Simulation summary

* amorphous 1:2:1 indium-gallium-zinc oxide, metal with the most spin at an O vacancy holding one H (charge 0; with one electron trapped on metals): LAK on r2SCAN geometries (remark: not checked against measurements; a learned potential made the glass; the isotropic part lacks core polarization; such forms are almost never the stable ones; some sites may ionize in a larger cell) isotropic ⁶⁹Ga hyperfine coupling (highest of 5 sites where that is Ga) 2714 MHz, scatter (1σ) of the isotropic ⁶⁹Ga hyperfine coupling (over 5 sites where that is Ga) 629 MHz
* clean (110) facet of Mo, reaction MoCp2H2 → C10H11Mo* + H* (by C-H scission; MoCp2H2 = bis(cyclopentadienyl)dihydridomolybdenum) at a full inhibitor layer of bis(dimethylamino)dimethylsilane (bound by SiMe2(NMe2)2 → SiC6H17N2* + ½ H2; 2.0 per nm²), 1.54 nm² cell: r2SCAN+rVV10 (remark: the inhibitors move aside, over an unknown barrier) q_Bader of the reacting C atom at the transition state -0.46 e, q_Bader of the reacting H atom at the transition state -0.16 e
* a single Mn adatom on monolayer MoS2, unreacted with the surface: HSE06+D3(BJ)//r2SCAN+rVV10 (remark: the same calculation in r2SCAN+rVV10 missed its lab check) energy gain on adsorption of an isolated atom, E(slab) + E(free atom) − E(adatom/slab) 0.93 eV
* amorphous InGaZnO4 generated with a cooling rate of 3 K/ps, O atom (bonded to 1 In and 2 Zn at 1.90 to 2.09 Å), defect-free, quenched sample 7: LAK on r2SCAN geometries (remark: such values missed their lab check; a learned potential made the glass; the sign means little, as η is near 1) nuclear quadrupole coupling constant C_Q of ¹⁷O 4.07 MHz
* OSG (SiCOH) with a Si-CH2-Si to Si-O-Si ratio of 1:3 (Si32C16O48H32 cell), reaction Si-C + H2 → Si-H + H-C of one molecule with one Si-C bond, lowest found in a search over such bonds: PBE0-D3(BJ) on r2SCAN+rVV10 geometries (remark: the same calculation in r2SCAN+rVV10 missed its lab check on reaction energies; the glass is a bond-switching model) energy of reaction from the separated gas molecule and glass, negative when energetically favored -0.25 eV
* polar orthorhombic (Pca21) ZrO2 with Sc on 6.25% of the cation sites and Nb on 6.25% of the cation sites, stress-free, one quasi-random Zr28Sc2Nb2O64 cell, uniform polarization reversal with the polar and spacer layers swapping roles: HSE06 on r2SCAN+rVV10 geometries (remark: not checked against measurements; may be too low, as this method's own top may lie elsewhere; another path to the same state is lower) polarisation switching barrier 39.5 meV per formula unit
* the reaction Pt(CH3)(CO)2* → Pt(CH3)(CO)* + CO* on Si-terminated PtSi(011) (axes b < a < c): harmonic transition-state theory on RPBE//rev-vdW-DF2 decadic logarithm of the forward rate coefficient in s⁻¹ at 200 °C 10.1, decadic logarithm of the forward rate coefficient in s⁻¹ at 300 °C 10.7, decadic logarithm of the forward rate coefficient in s⁻¹ at 400 °C 11.1
* amorphous In-Ga-Zn oxide (In:Ga:Zn = 4:2:3), O atom (bonded to 3 In and 1 Ga; 2.77 Å from the defect) at an O vacancy holding two H (charge 0; as two H on metals; the missing O was bonded to 4 In; nearest metals In at 2.1 Å, In at 2.2 Å, In at 2.6 Å, In at 2.6 Å and In at 3.3 Å): LAK on r2SCAN geometries (remark: such values missed their lab check; a learned potential made the glass; the sign means little, as η is near 1) nuclear quadrupole coupling constant C_Q of ¹⁷O -1.68 MHz
* Al-substituted rutile TiO2 (8-f.u. supercell, 2 Al_Ti, 1 oxygen vacancy), lowest arrangement found, (101) film strained 50% of the way to the lattice of SnO2, space group P1: DFT (LDA) (remark: not checked against measurements) strain energy with respect to the stress-free structure 46.0 meV per formula unit, average in-plane normal stress (positive in tension) 8.3 GPa, in-plane lattice-mismatch strain via basal parameter a (negative if compressive) 2.45 %, c-parameter misfit strain imposed on the film plane (+ tensile, − compressive) 4.52 %
* AlN (aluminum nitride) (P6_3mc), Zn substituting for Al at the I2 intrinsic stacking fault on (0001), charge -1: PBEsol on r2SCAN geometries (remark: not checked against measurements) dopant segregation energy at the site closest to the fault plane, taken from the side of the polar fault with the lower dopant energy, negative values meaning segregation is favored 0.148 eV, dopant segregation energy at the most favorable site near the fault, taken from the side of the polar fault with the lower dopant energy, negative values meaning segregation is favored -0.018 eV
* an isolated pair of neutral Rb and Nb atoms, lowest electronic state found, relative to the separate atoms: scalar-relativistic Hartree-Fock (remark: not checked against measurements) pair interaction energy at an interatomic distance of 0.3 Å 9481.7 eV, pair interaction energy at an interatomic distance of 0.35 Å 6325.7 eV, pair interaction energy at an interatomic distance of 0.4 Å 4441.9 eV, pair interaction energy at an interatomic distance of 0.45 Å 3246.7 eV, pair interaction energy at an interatomic distance of 0.5 Å 2319.7 eV, pair interaction energy at an interatomic distance of 0.6 Å 1262.3 eV
* bare W(110), tetrakis(dimethylamido)zirconium adsorbed on a full inhibitor layer of acetylacetone (enol) (bound by Hacac → C5H7O2* + ½ H2; 2.7 per nm²), 1.48 nm² cell: optB88-vdW//r2SCAN+rVV10 (remark: not checked against measurements) E_ads of the molecule (negative = bound) -0.94 eV
* rock salt Zn0.67Mg0.33O with uncompensated vacancies on 6.25% of the O sites, stress-free, one quasi-random Zn32Mg16O45 cell: HSE06 on r2SCAN+rVV10 geometries (remark: this method missed its lab check) computed bandgap energy (counting any defect levels) 1.71 eV
* TaN (tantalum nitride) (P-6m2), WC-type structure, in shear on (11-22) along [-1-123], other stresses relaxed: RPBE (remark: not checked against measurements) engineering shear strain γ at the ideal shear strength 28 %
* transition state of the gas-phase reaction MoO2Br2 + SiF(OH)(OSiH3)2 → MoO(OSiF(OSiH3)2)(OH)Br2, singlet path; second reactant: a molecular model of a silanol beside a fluoride; surface modeled: silica: ωB97X-D3(BJ) d(H–O) of the breaking bond 1.26 angstrom, Mayer bond order for the H-O bond being cleaved 0.36, incipient Mo–O bond distance 2.12 angstrom, Mayer bond order between the bond-forming Mo and O atoms 0.53, incipient H–O bond distance 1.17 angstrom, Mayer bond order between the bond-forming H and O atoms 0.52
* an isolated pair of neutral Mn and W atoms, lowest electronic state found, head-on collision, by centre-of-mass energy: scalar-relativistic r2SCAN (remark: not checked against measurements; lacks spin-orbit coupling, which matters here) apsis of the collision at 1 eV 1.647 angstrom, apsis of the collision at 3 eV 1.555 angstrom, apsis of the collision at 10 eV 1.411 angstrom, apsis of the collision at 30 eV 1.246 angstrom, apsis of the collision at 100 eV 1.036 angstrom